{"compound": "FeCo2NiPd", "space_group": "P1", "method": "r²SCAN", "net magnetic moment [μB/atom]": 1.51}